First-principles data

* hydroxylated monoclinic HfO2(001), with 7.6 bridging OH per nm², surface Hf atom (bonded to 6 O, and to F of the adsorbate; 1.1 Å below the adsorbate-free surface's top heavy atom) beside reacted ClF3 (split into ClF2 (on Hf and O) and F (on Hf)), coverage 0.95 per nm²: r²SCAN ΔSCF on r²SCAN+rVV10 geometries (remark: its lab check passed, but had no case like this; other products may be lower; less sure for a transition metal in a compound) EB(Hf 4f7/2) − EB(substrate Hf 4f7/2) 0.66 eV, Hf 4f7/2 BE shift from the substrate line (initial-state part only) 0.45 eV, relaxation contribution to the Hf 4f7/2 chemical shift with respect to the substrate peak 0.21 eV